Simulation summary

At the HSE06 level, BiAuCs2 (P42/m, tetragonal) shows a theoretical E_gap of 1.32 eV.
At the r²SCAN level, Al3CuO5 (Pmn21, orthorhombic) shows a theoretical E_gap of 2.37 eV.
At the HSE06 level, CuTe2Cl (Cmce, orthorhombic) shows a theoretical E_gap of 1.43 eV. When CuTe2Cl (P21/c) is measured, the optical gap is 1.2 eV (single crystal, 298 K, spectral reflectance).
According to r²SCAN+U, Cr12O17 (C2, monoclinic) has a theoretical E_gap of 1.39 eV.
At the r²SCAN level, GaCo6Ta (Fm-3m, cubic) shows a theoretical E_gap of 0.00 eV.
At the HSE06 level, Al3YN4 (Cm, monoclinic) shows a theoretical E_gap of 3.71 eV.
At the r²SCAN+rVV10 level, In5As4P (I4/m, tetragonal) shows a theoretical E_gap of 0.00 eV.
According to r²SCAN, Sr2RuNbO6 (P63/mmc) has a theoretical E_gap of 0.00 eV.